* substitutional Cl impurity at a lattice site 4.4 Å beneath the (110) surface of W: BEEF-vdW on rescaled rev-vdW-DF2 geometries (remark: the same calculation in rev-vdW-DF2 missed its lab check on pure metals) E_f(Cl_W) vs. HCl(g) − 0.5 H2(g) and solid W 5.26 eV
* Ag atom occupying an Ti site in amorphous Ti38B25N37, site average: PBEsol on r2SCAN geometries (remark: not checked against measurements; a learned potential made the glass) energy of substitution with Ag and Ti chemical potentials taken from the bulk elements 4.14 eV
* Si-terminated IrSi(011) surface with one Si atom at 4.5 Å depth replaced by Sb, lattice parameters b < a < c: r2SCAN+rVV10 on rescaled rev-vdW-DF2 geometries (remark: the same calculation in rev-vdW-DF2 missed its lab check on pure metals; a whole plane shifted sideways, so it may depend on the slab's size) E_form(Sb_Si) with respect to SbH3(g) − 3/2 H2(g) and solid Si 0.05 eV
* substitutional Ga impurity at a lattice site 2.4 Å beneath the (111) surface of Al: BEEF-vdW on rescaled rev-vdW-DF2 geometries (remark: the same calculation in rev-vdW-DF2 missed its lab check on pure metals) E_form(Ga_Al) with respect to GaH3(g) − 3/2 H2(g) and solid Al -1.22 eV, segregation energy relative to the equivalent site 4.7 Å below the surface (negative if this site is favored) -0.03 eV
* Sb in place of one Si atom 1.9 Å below the Si-terminated TaSi2(10-12) surface: RPBE on rescaled rev-vdW-DF2 geometries (remark: the same calculation in rev-vdW-DF2 missed its lab check on pure metals) E_form(Sb_Si) with respect to SbH3(g) − 3/2 H2(g) and solid Si 0.62 eV, segregation energy relative to the equivalent site 4.2 Å below the surface (negative if this site is favored) -0.13 eV
* single Si_Ru defect on a site 3.9 Å under the stepped (10-15) surface of Ru: RPBE on rescaled rev-vdW-DF2 geometries (remark: the same calculation in rev-vdW-DF2 missed its lab check on pure metals) Si-for-Ru substitution energy vs. solid silicon and ruthenium -0.45 eV
* Cu atom occupying an Ni site in amorphous Ni50Ta50, site average: PBEsol on r2SCAN geometries (remark: not checked against measurements; a learned potential made the glass; only 2 sites gave a value) energy of substitution with Cu and Ni chemical potentials taken from the bulk elements 0.64 eV
* (111) face of platinum with one nickel atom incorporated substitutionally in its first atomic layer: BEEF-vdW on rescaled rev-vdW-DF2 geometries (remark: the same calculation in rev-vdW-DF2 missed its lab check on pure metals) Ni-for-Pt replacement energy (reference states: ferromagnetic solid for Ni, elemental solid for Pt) 0.29 eV
* substitutional O impurity at a lattice site 4.6 Å beneath the (110) surface of Nb, off-site relaxation of O: RPBE on rescaled rev-vdW-DF2 geometries (remark: the same calculation in rev-vdW-DF2 missed its lab check on pure metals) substitution energy ΔE_sub (O reservoir: H2O gas minus H2, Nb reservoir: solid Nb) 0.74 eV
* single Mg-for-Al substitution in the terminating Al plane of Al3Ti(110): BEEF-vdW on rescaled rev-vdW-DF2 geometries (remark: the same calculation in rev-vdW-DF2 missed its lab check on pure metals) Mg-for-Al substitution energy vs. solid magnesium and aluminum 0.35 eV, segregation energy relative to the equivalent site 5.4 Å below the surface (negative if this site is favored) -0.78 eV
* substitutional Zn impurity at a lattice site 2.2 Å beneath the (110) surface of Ta: r2SCAN+rVV10 on rescaled rev-vdW-DF2 geometries (remark: the same calculation in rev-vdW-DF2 missed its lab check on pure metals) Zn-for-Ta substitution energy vs. solid zinc and tantalum 0.66 eV, segregation energy relative to the equivalent site 4.6 Å below the surface (negative if this site is favored) 0.31 eV
* NiSi(111) slab with one B atom substituted at the Si site 0.3 Å below its Ni/Si-terminated surface, lattice parameters b < a < c: BEEF-vdW on rescaled rev-vdW-DF2 geometries (remark: the same calculation in rev-vdW-DF2 missed its lab check on pure metals) E_form(B_Si) with respect to BH3(g) − 3/2 H2(g) and solid Si 0.42 eV, segregation energy relative to the equivalent site 4.9 Å below the surface (negative if this site is favored) -0.04 eV